Calculated properties

Calculations on SiGe (Cm) (+2.4% uniaxial strain along [010]) with Tersoff (force field) yield an energy relative to the unstrained cell of 5.496 meV/atom and a uniaxial stress, positive in tension of 3.453 GPa.
Calculations on CuCrHfSe₄ (#10) (+2% uniaxial strain parallel to [001]) with PET-OMat-S (machine-learned potential) yield an energy relative to the unstrained cell of 1.373 meV/atom and a uniaxial stress, positive in tension of 1.049 GPa.
With EAM (force field), we obtain for Fe₄Co (#166) (ε_biax = -2.4% in the (0001) plane) an energy relative to the unstrained cell of 12.64 meV/atom and a mean in-plane stress, positive in tension of -7.917 GPa.
Calculations on TaMoN₂ (#194) (ε_biax = -0.75% in the (101̄0) plane) with MACE-MPA-0 (machine-learned potential) yield an energy relative to the unstrained cell of 2.541 meV/atom and a mean in-plane stress, positive in tension of -5.155 GPa.
Calculations on YSc₄N₅ (#71) (ε_biax = -3% in the (100) plane) with GGA-PBE yield an energy relative to the unstrained cell of 31.70 meV/atom and a mean in-plane stress, positive in tension of -14.27 GPa.
Calculations on Ca₂MgPbGe₂ (#115) (ε_biax = -1.2% in the (110) plane) with GGA-PBE yield an energy relative to the unstrained cell of 2.137 meV/atom and a mean in-plane stress, positive in tension of -0.996 GPa.
With PET-OMat-S (machine-learned potential), we obtain for CsTiICl₂ (#123) (-0.75% uniaxial strain parallel to [100]) an energy relative to the unstrained cell of 0.099 meV/atom and a uniaxial stress, positive in tension of -0.151 GPa.
Calculations on monoclinic WO3 (P21/c) (+2% biaxial strain in the (001) plane, other dimensions held) with PET-OMat-S (machine-learned potential) (remark: doubtful) yield an energy relative to the unstrained cell of 14.30 meV/atom and a mean in-plane stress, positive in tension of 6.973 GPa.
Calculations on BaMnPAs (#139) (ε_biax = +1.6% in the (110) plane) with PET-OMat-S (machine-learned potential) yield an energy relative to the unstrained cell of 4.977 meV/atom and a mean in-plane stress, positive in tension of 2.160 GPa.
Calculations on CuAu-I ordered InGaAs2 (P-4m2) (+1.5% biaxial strain in the (001) plane) with PET-MAD-S 1.6 (machine-learned potential) yield an energy relative to the unstrained cell of 2.963 meV/atom and a mean in-plane stress, positive in tension of 1.223 GPa.
With PET-OMAD-S (machine-learned potential), we obtain for Ga2Al4AsPSb4 (P3m1) (-2.4% biaxial strain in the (0001) plane) an energy relative to the unstrained cell of 11.71 meV/atom and a mean in-plane stress, positive in tension of -3.049 GPa.
Calculations on TaWTe₈ (#89) (-1% uniaxial strain parallel to [001]) with SevenNet-0 (machine-learned potential) (remark: doubtful: it relaxed to a cell whose proportions differ from the given one's by over 8%) yield an energy relative to the unstrained cell of 0.179 meV/atom and a uniaxial stress, positive in tension of -0.173 GPa.
With GGA-PBEsol, we obtain for MgZnSSe (#156) (+0.8% uniaxial strain parallel to [0001]) an energy relative to the unstrained cell of 0.354 meV/atom and a uniaxial stress, positive in tension of 0.668 GPa.
Calculations on orthorhombic perovskite barium titanium oxide (ε_biax = -0.8% in the (001) plane) with PET-MAD-S 1.6 (machine-learned potential) yield an energy relative to the unstrained cell of 1.740 meV/atom and a mean in-plane stress, positive in tension of -2.721 GPa.
Calculations on ZrTiSi2 (Pmn21) (-2.4% biaxial strain in the (001) plane, other dimensions held) with MACE-MPA-0 (machine-learned potential) yield an energy relative to the unstrained cell of 23.04 meV/atom and a mean in-plane stress, positive in tension of -9.975 GPa.
With r²SCAN, we obtain for ceria (CeO2) (Fm-3m) (+1.5% shear strain between [110] and [001]) an energy relative to the unstrained cell of 0.542 meV/atom and a shear stress of 0.838 GPa.
Calculations on a sheet of InGaS2 (-1.5% uniaxial strain in its plane, at right angles to a shortest lattice vector) with GGA-PBEsol yield an energy relative to the unstrained cell of 1.460 meV/atom and a uniaxial stress, positive in tension of -0.973 N/m.
With PET-OMat-S (machine-learned potential), we obtain for CoCu (#25) (ε_biax = -1.5% in the (001) plane) an energy relative to the unstrained cell of 4.965 meV/atom and a mean in-plane stress, positive in tension of -4.712 GPa.
Calculations on LaAlO₃ (lanthanum aluminum oxide) (#140) (+1.5% uniaxial strain parallel to [001]) with GGA-PBE yield an energy relative to the unstrained cell of 1.741 meV/atom and a uniaxial stress, positive in tension of 3.474 GPa.
Calculations on Bi₂FeAlO₆ (#146) (ε_biax = +3% in the (0001) plane) with MACE-MPA-0 (machine-learned potential) (remark: not the ground state) yield an energy relative to the unstrained cell of 20.23 meV/atom and a mean in-plane stress, positive in tension of 8.421 GPa.
With PET-MAD-S 1.6 (machine-learned potential), we obtain for α-disodium disulfide (#189) (-3% strain along [11̄00], no Poisson relaxation) an energy relative to the unstrained cell of 3.364 meV/atom and a uniaxial stress, positive in tension of -1.655 GPa.
Calculations on Ag₂Al₂SeS₃ (#5) (ε_biax = +3% in the (001) plane) with PBE+D3(BJ) (remark: doubtful: it includes the strain energy of another functional's geometry) yield an energy relative to the unstrained cell of 8.209 meV/atom.
With EAM (force field), we obtain for Ag₂CuAl (#156) (-1.6% uniaxial strain parallel to [112̄0]) an energy relative to the unstrained cell of 1.416 meV/atom and a uniaxial stress, positive in tension of -1.839 GPa.
With SevenNet-0+D3(BJ) (machine-learned potential), we obtain for In₂Ga₅N₇ (#119) (ε_biax = -0.8% in the (001) plane) an energy relative to the unstrained cell of 0.945 meV/atom and a mean in-plane stress, positive in tension of -1.509 GPa.